Calculated properties

| Formula | Symmetry | Case | Method | Remark | Result |
|---|---|---|---|---|---|
| ordered Hf0.5Zr0.5O2 | Pc | H_i–Ta_Hf center, net spin 1 μB at charge -1 and 0 μB at charge -2, in a metastable form at charge -2 | r²SCAN | the host also self-traps holes; such energies were too low in their lab check | vertical photoluminescence energy for hole capture at charge -2 3.13 eV |
| monoclinic hafnia | - | H_i–Ti_Hf center, net spin 0 μB at charge -1 and 1 μB at charge -2, in a metastable form at charge -2 | HISS | one charge is never the lowest (negative U); the pair isn't bound at some charges; such values missed their lab check | vertical emission energy for recombination of a conduction band electron with the defect in charge state -1 0.49 eV; vertical defect-to-conduction-band transition energy, initial charge -2 3.65 eV |
| beta-gallium(III) oxide | - | H_i–V_Ga center, on the Ga site with 4 O neighbours at a mean 1.84 Å, net spin 1 μB at charge -1 and 0 μB at charge -2, in a metastable form at charge -2 | r²SCAN | the host also self-traps holes; such energies were too low in their lab check | vertical photoluminescence energy for hole capture at charge -2 0.47 eV; vertical optical ionization energy, hole to the valence band, initial charge state -1 2.53 eV |
| 4H-silicon carbide | - | V_Si–P_Si center, on the hexagonal site of Si and the quasi-cubic site of Si, net spin 3 μB at charge 0 and 2 μB at charge -1, in a metastable form at charge 0 | DD-r2SCAN | such values missed their lab check | vertical emission energy for recombination of a conduction band electron with the defect in charge state 0 1.33 eV; vertical defect-to-conduction-band transition energy, initial charge -1 1.96 eV; vertical photoluminescence energy for hole capture at charge -1 1.54 eV; vertical optical ionization energy, hole to the valence band, initial charge state 0 2.17 eV |